Computed values

PtNiGeSi (Pmc21), (010) surface, 6.0 Å film by GGA-PBE => work function φ 4.66 eV
Cu$_{2}$Zn (Cmcm, No. 63) by WC => N(E) within ~0.2 eV of E$_{F}$ 0.260 states/eV per atom
Se$_{3}$TaTeW (P3m1, No. 156), iron on the tungsten site, 1 in every 4 substituted by rev-vdW-DF2 => energy of substitution 1.12 eV
In4Sb3As (P-43m) by MACE-MPA-0 (machine-learned potential) => atomic volume 34.5 Å3/atom
ordered Cd$_{0.5}$Zn$_{0.5}$PS$_{3}$ (C2, No. 5) by PBE+D3(BJ) => average layer spacing d$_{avg}$ 6.424 Å
O$_{2}$Zr, (001) film, ca. 8 Å thick, outermost oxygen exchanged for sulfur by SCAN => calculated lowest direct band-gap energy E$_{dir}$ 2.007 eV
α-quartz O$_{2}$Si, (0001) surface plane, thickness t = 5.5 Å by SevenNet-l3i5 (machine-learned potential) => surface formation energy 2.20 J m-2 [experiment: O2Si (quartz, P3121): mean surface energy = 0.78 J/m² (powder)]
Mg3SSeTe (P3m1), (11-20) surface, 4.2 Å film by GGA-PBEsol => calculated band gap 2.98 eV
O$_{2}$Sn (P3$_{2}$21, No. 154) by HSE => calculated lowest direct band-gap energy E$_{dir}$ 3.424 eV [experiment: O2Sn (rutile, P42/mnm): band gap = 3.5 eV]
ordered InSe$_{0.5}$S$_{0.5}$ (P3m1, No. 156), sheet, 1L nanosheet by PBE+D3(BJ) (remark: doubtful) => CBM depth below vacuum 4.56 eV
ordered W$_{0.5}$Mo$_{0.5}$Se$_{2}$ (Pmmn, No. 59), sheet, 2-layer by PBE+D3(BJ) => energy of cleavage 0.58 J m-2
B$_{4}$MgTi (P6/mmm, No. 191) by PET-MAD-S 1.6 (machine-learned potential) => atomic volume 8.9 Å3/atom